LaNiRhSnP [P4/nmm] by r2SCAN → single-crystal elastic constant C11 202 GPa, single-crystal elastic constant C12 83.6 GPa, single-crystal elastic constant C13 104 GPa, single-crystal elastic constant C33 204 GPa, single-crystal elastic constant C44 83.6 GPa, single-crystal elastic constant C66 88.3 GPa